Calculated properties

At the r2SCAN level, orthorhombic Eu1 Pd1 Tl2 (space group Cmcm) shows a magnitude of CQ(Pd) of 87.1 MHz, a highest NQR transition frequency for Pd of 26.1 MHz, a main component Vzz of the EFG tensor at Tl of 15.1 ×10²¹ V/m² and an EFG asymmetry parameter η at the Tl site of 0.56.
At the r2SCAN level, Ca4GeAs (space group P4/mmm) shows a magnitude of CQ(Ge) of 4.90 MHz, a highest NQR transition frequency for Ge of 0.817 MHz, a main component Vzz of the EFG tensor at As of -0.53 ×10²¹ V/m², an EFG asymmetry parameter η at the As site of 0.00, a magnitude of CQ(As) of 4.02 MHz and a highest NQR transition frequency for As of 2.01 MHz.
At the r2SCAN+U level, triclinic Cu1 O10 Te2 V2 (space group P-1) shows a magnitude of CQ(V) of 5.66 MHz, a highest NQR transition frequency for V of 1.19 MHz, a main component Vzz of the EFG tensor at Te of -47.5 ×10²¹ V/m² and an EFG asymmetry parameter η at the Te site of 0.24.
According to r2SCAN, monoclinic Ba2 Ge2 N1 Ni2 (space group C2/m) has a magnitude of CQ(Ni) of 8.84 MHz, a highest NQR transition frequency for Ni of 4.57 MHz, a main component Vzz of the EFG tensor at Ge of 5.10 ×10²¹ V/m², an EFG asymmetry parameter η at the Ge site of 0.09, a magnitude of CQ(Ge) of 24.1 MHz and a highest NQR transition frequency for Ge of 4.02 MHz.
According to r2SCAN, Nb2MoB2 (space group P4/mbm) has a magnitude of CQ(Mo) of 1.50 MHz, a highest NQR transition frequency for Mo of 0.451 MHz, a main component Vzz of the EFG tensor at B of -0.16 ×10²¹ V/m², an EFG asymmetry parameter η at the B site of 0.00, a magnitude of CQ(B) of 0.153 MHz and a highest NQR transition frequency for B of 0.077 MHz.
According to r2SCAN, cubic In2 La5 Ru3 (space group I213) has a magnitude of CQ(In) of 202 MHz and a highest NQR transition frequency for In of 33.6 MHz.
At the r2SCAN level, ScMgSb (space group P4/nmm) shows a magnitude of CQ(Mg) of 8.49 MHz, a highest NQR transition frequency for Mg of 2.55 MHz, a main component Vzz of the EFG tensor at Sb of -4.31 ×10²¹ V/m², an EFG asymmetry parameter η at the Sb site of 0.00, a magnitude of CQ(Sb) of 56.6 MHz and a highest NQR transition frequency for Sb of 17.0 MHz.
At the r2SCAN level, tetragonal Al1 In2 Mg1 Sr1 (space group I-4m2) shows a magnitude of CQ(Mg) of 5.14 MHz, a highest NQR transition frequency for Mg of 1.54 MHz, a main component Vzz of the EFG tensor at In of -2.00 ×10²¹ V/m², an EFG asymmetry parameter η at the In site of 0.94, a magnitude of CQ(In) of 37.4 MHz and a highest NQR transition frequency for In of 5.76 MHz.
At the r2SCAN level, hexagonal As2 Ca1 Pt2 Zr1 (space group P63/mmc) shows a magnitude of CQ(Zr) of 13.4 MHz, a highest NQR transition frequency for Zr of 4.02 MHz, a main component Vzz of the EFG tensor at As of -7.41 ×10²¹ V/m², an EFG asymmetry parameter η at the As site of 0.00, a magnitude of CQ(As) of 55.7 MHz and a highest NQR transition frequency for As of 27.9 MHz.
At the r2SCAN level, hexagonal As3 Ge3 Ti10 (space group P-62m) shows a magnitude of CQ(As) of 51.1 MHz and a highest NQR transition frequency for As of 28.1 MHz.
At the r2SCAN level, tetragonal B2 Nb1 Rh5 Sc2 (space group P4/mbm) shows a magnitude of CQ(Nb) of 0.571 MHz, a highest NQR transition frequency for Nb of 0.095 MHz, a main component Vzz of the EFG tensor at B of -0.39 ×10²¹ V/m², an EFG asymmetry parameter η at the B site of 0.04, a magnitude of CQ(B) of 0.386 MHz and a highest NQR transition frequency for B of 0.193 MHz.
At the r2SCAN level, tetragonal Ga2 La1 Rh1 Ru1 (space group I-4m2) shows a magnitude of CQ(Ru) of 80.9 MHz, a highest NQR transition frequency for Ru of 24.3 MHz, a main component Vzz of the EFG tensor at Rh of 9.41 ×10²¹ V/m², an EFG asymmetry parameter η at the Rh site of 0.00, a main component Vzz of the EFG tensor at Ga of -2.64 ×10²¹ V/m² and an EFG asymmetry parameter η at the Ga site of 0.57.